| compound | space group | system | functional | remark | result |
|---|---|---|---|---|---|
| interstitial F at the metastable form of the coincidence interface of C54 TiSi2(001) with N-terminated wurtzite AlN(000-1) | - | one solute per 0.79 nm² of interface, 4:9 surface-cell match, rotation angle 0.1°, AlN under 2.5% and 1.9% in-plane strain, a shortest, c longest | RPBE | the same calculation in r2SCAN missed its lab check; an idealized interface, with no sites tried inside the AlN; the clean interface may be only metastable; a lower, rearranged form on a fracture surface isn't counted; the conductor would break within itself first | Rice-Wang change in work of separation per solute atom, solute on the TiSi2 fracture surface (negative if embrittling) -1.20 eV |
| Hf-substituted hexagonal MoSi2(10-11) (one Mo site, 1.7 Å below the Si-terminated surface) | - | - | BEEF-vdW on rescaled rev-vdW-DF2 geometries | the same calculation in rev-vdW-DF2 missed its lab check on pure metals | E_f(Hf_Mo) with respect to solid Hf and Mo -0.26 eV; energy change on moving the impurity to this site from an equivalent site 4.6 Å below the surface -0.57 eV |
| the gas-phase dissociative ionization e⁻ + ZrClBr2 → ZrClBr + Br⁺ + 2 e⁻ | - | - | ωB97M-V//ωB97X-D3(BJ) | not checked against measurements | reaction threshold energy from thermochemistry at 0 K 16.21 eV |
| Ta3B2 | P4/mbm, tetragonal | (100) single crystal, transport along [001], fully diffuse surface scattering (p = 0) | r²SCAN + a Boltzmann size-effect model | not checked against measurements; its bulk resistivity comes from a calculation that missed its lab check | electrical resistivity as a 5 nm thin film at 295 K 16.3 μΩ-cm; electrical resistivity as a 10 nm thin film at 295 K 11.9 μΩ-cm; electrical resistivity as a 20 nm thin film at 295 K 9.31 μΩ-cm |
| (101)-oriented α-cristobalite SiO2 with a single-silanol surface concentration of 4.9 × 10¹⁴ cm⁻² | - | Cl atom (in CH3AlCl; bonded to Al; accepting an H bond from O) of the adsorbed product of the step O-H* + AlMe2Cl → O-AlMeCl* + CH4, areal coverage of 0.61 per square nanometer | r²SCAN on r²SCAN+rVV10 geometries | the product may have lower forms | net Bader charge of the chlorine atom in the ground state -0.81 e; Q_Bader of Cl (final state, incl. core-hole charge) 0.03 e; core-hole-induced increase in the adsorbate's Bader electron count (overestimates CT) 0.11 |
| dissociation of gas-phase PbOF⁺ into PbO⁺ and F | - | - | ωB97M-V//ωB97X-D3(BJ) | not checked against measurements; a ground state's spin is unsure | reaction energy for dissociation at 0 K 2.13 eV |
| polar orthorhombic (Pca21) ZrO2 with Al on 12.5% of the cation sites and compensating vacancies on 3.12% of the O sites, with the dopants filling adjacent cation planes in turn, normal to the polar phase's b axis | - | stress-free, Zr28Al4O62 cell | r²SCAN+rVV10 | the polar phase is strongly distorted; linear only in small fields | ⟨ε^S⟩, static relative permittivity 34.1; static dielectric tensor component ε11 at fixed strain, with 1 along the long axis a 20.2; ε22^S (static) 28.9; static relative permittivity εr along the polar c-axis at constant strain 53.2 |
| gas-phase ion-pair formation e⁻ + Pt(PMe3) → Pt⁻ + PMe3⁺ + e⁻ | - | - | PBE0-D3(BJ)//ωB97X-D3(BJ) | not checked against measurements; includes a large, rough spin-orbit shift | reaction threshold energy from thermochemistry at 0 K 8.88 eV |
| reaction AuCl(PH3)(g) → AuCl(g) + PH3(g) | - | - | CCSD(T)//ωB97X-D3(BJ) | not checked against measurements | ΔE_diss(0 K) 2.40 eV |
| otherwise bare Si0.25Ge0.75(001)-2×1 surface, biaxially strained by −3.0% to match the in-plane lattice of Si | - | reaction H* + H* → H2(g) (recombinative desorption) at the two atoms of one dimer (Si-H and Si-H), slab model with a 2.36 nm² lateral cell | rev-vdW-DF2//r²SCAN+rVV10 | not checked against measurements; one random arrangement of the alloy | E_rxn to fully separated products 1.66 eV; ΔEr to the adsorbed product state, prior to desorption 1.59 eV; ΔE_des of the gaseous product 0.07 eV |
| Co(0001) with adsorbed C2 | - | - | RPBE//rev-vdW-DF2 | the same calculation in rev-vdW-DF2 missed its lab check | reaction energy of formation from gaseous CH4 and gaseous H2 4.13 eV |
| bixbyite In2O3 | Ia-3, cubic | (C_O + C_O) complex, charge +4, C1 symmetry, local vibrational mode: the 6th highest of 6 found about its light atoms | DFT (r2SCAN) | its lab check passed, but had no case like this; further local modes may be missing | harmonic frequency ω 710 cm-1; harmonic frequency with both ¹²C atoms of the defect replaced by ¹³C 702 cm-1 |
| HfSiO4 | I41/amd | vacancy of O next to a vacancy of O, charge -1, spin 1/2, about C1 symmetry, nucleus: Hf with 6 O at 2.13 to 2.58 Å, with the most spin | hybrid DFT (HSE06) | hardly checked against measurements for such a metal; this charge is never the stable one; the orbital term is left out, and may be large; the isotropic part lacks core polarization | A_iso(¹⁷⁷Hf) -31.8 MHz; axial part (A∥ − A_iso)/2 of the ¹⁷⁷Hf hyperfine tensor -7.53 MHz |
| InGaZnO4 in a low-density amorphous state at 4.75 g/cm³ | - | Ga atom (neighbours O at 1.81, 1.84 and 1.84 Å; H at 1.65 Å; nearest metal In at 2.97 Å; 1.65 Å from the defect) at an O vacancy holding one H (charge +1; as H on metal; the missing O was bonded to 1 Ga and 3 Zn; nearest metals Ga at 1.7 Å, Zn at 2.0 Å, Zn at 2.3 Å, Zn at 2.6 Å and Ga at 3.8 Å) | r²SCAN ΔSCF | not checked against measurements; a learned potential made the glass; without the cell's charged background, about 0.2 eV higher per unit of positive charge | Ga 2p XPS binding energy shift vs. the mean over Ga atoms in the defect-free film 0.39 eV |
| clean Si(100)-p(2×2) surface with asymmetric dimers | - | Si atom (bonded to 3 H and N) of intact adsorbed SiH3(NEt2), areal coverage of 0.85 per square nanometer | PBEsol ΔSCF on r²SCAN+rVV10 geometries | not checked against measurements; at best metastable, as a reacted form is lower | core-level Si 2p3/2 binding-energy shift (relative to Si bonded to 3 H and N in gaseous SiH3(NEt2)) -0.46 eV |
| gaseous Ru(tBu-dad)⁻ | - | doublet, anion of: (1,4-di-tert-butyl-1,4-diazabutadiene)ruthenium | ωB97X-D3(BJ) | - | Ru–N interatomic distance (central atom to ligand) 1.935 Å; angle subtended at Ru by two N atoms 83 deg |